DFT results

Ga7N2P2As3 [R3m], +3.6% [0001]/[1-100] shear strain | DFT-PBEsol | calculated electronic band gap 0.00 eV
Rb2K2HgP2 [R-3m] | DFT-PBEsol | formation energy -0.35 eV/atom
TaFe4Au [F-43m] | MACE-MPA-0 (machine-learned potential) | frequency of the lowest Γ-point optical mode (negative values denote imaginary frequencies) 98.61 cm-1
MgLuNi2P2 [P-3m1], fixed MgLaNi2P2 cell | SevenNet-l3i5 (machine-learned potential) | stiffness matrix element C44 37.50 GPa | Poisson's ratio (Hill) 0.285 | longitudinal wave velocity of the polycrystalline aggregate 4.297 km s⁻¹ | polycrystalline transverse sound velocity 2.355 km s⁻¹ | Θ_D (elastic) 309.8 K
MnFe2PdPt2 [P4mm] | DFT-PBEsol (remark: not the ground state) | average DOS within approximately ±0.2 eV of the Fermi level 0.680 states/eV per atom | DOS spin polarization near E_F -39.91 % | Voigt–Reuss–Hill shear modulus 92.17 GPa | Hill Young's modulus E_H 240.3 GPa | stiffness matrix element C11 361.2 GPa | stiffness matrix element C12 77.35 GPa
Ti5Ru3 [P4/mmm], +1.6% biaxial strain in the (100) plane | DFT-HSE06 | calculated electronic band gap 0.00 eV
ZrNb3CrN5 [Imm2] | WC | calculated electronic band gap 0.00 eV
RuO4 [C2/c], +2% biaxial strain in the (001) plane, other dimensions held | rev-vdW-DF2 | energy difference ΔE with respect to the unstrained lattice 0.105 meV per atom | mean in-plane stress (negative in compression) 0.477 GPa
Cs2TlCl5 [I4mm] | LAK | formation energy -1.67 eV/atom
NiMo7 [P4/mmm] | DFT-r2SCAN | crystal density 9.991 g/cm³ | average nearest-neighbour interatomic distance 2.699 Å | a 4.425 Å | c-axis lattice parameter 6.198 Å | average distance from the Ni site to its 8 nearest neighbors 2.707 Å
Ti6Mn5Al [Immm] | MS-PBEl (remark: doubtful: it includes the strain energy of another functional's geometry) | formation energy -0.26 eV/atom
Cu2GeTe3 (copper germanium telluride) [Imm2] | DFT-PBEsol | average DOS within approximately ±0.2 eV of the Fermi level 0.178 states/eV per atom